Calculated properties

1. MnPd5 [Cmmm]: DFT (PBEsol) calculated VBM–CBM gap 0.00 eV
2. AlAsHf2Ni2 [I-42d]: hybrid DFT (HSE06) calculated VBM–CBM gap 0.71 eV
3. Cd2K2SSeTe [Cm], (001) plane strained biaxially by +1.5%, remaining dimensions unchanged: DFT (r2SCAN) calculated VBM–CBM gap 1.77 eV
4. Al2GeO2 [I4/mmm]: AM05 calculated VBM–CBM gap 0.00 eV
5. B2PAs [I-42d], +1.6% uniaxial strain along [001], other dimensions held: hybrid DFT (HSE06) calculated VBM–CBM gap 1.84 eV
6. HfN2VW2 [Amm2]: hybrid DFT (HSE06) calculated VBM–CBM gap 0.00 eV
7. Cd5SSe5Zn [P3m1]: PBE0 calculated VBM–CBM gap 2.22 eV
8. In2PdY6 [P-62m], under +3.6% shear between [1-100] and [11-20]: DFT (r2SCAN) calculated VBM–CBM gap 0.00 eV
9. CuIn5 [Cmmm]: DFT (r2SCAN) calculated VBM–CBM gap 0.00 eV
10. BaLiSe3Y [P21/m]: DFT (r2SCAN) calculated VBM–CBM gap 1.84 eV
11. GaMn2NPd [P4/mmm]: hybrid DFT (HSE06) (remark: not the ground state) calculated VBM–CBM gap 0.00 eV
12. Ca5Ga4Ge [P4/mmm], in the Ca5Ga4Sn lattice: DFT-LDA calculated VBM–CBM gap 0.00 eV
13. ordered Ge0.125Si0.875 [Cm], biaxially strained by -0.8% in the (010) plane: HSE06@PBE calculated VBM–CBM gap 1.00 eV
14. Ag3C6CsK2 [C2/m]: GW (G0W0@HSE06) calculated VBM–CBM gap 4.73 eV
15. Ti2Pd2GaSb [Pmm2]: hybrid DFT (HSE06) calculated VBM–CBM gap 0.74 eV
16. V5Te8 [C2/m]: DFT-LDA calculated VBM–CBM gap 0.00 eV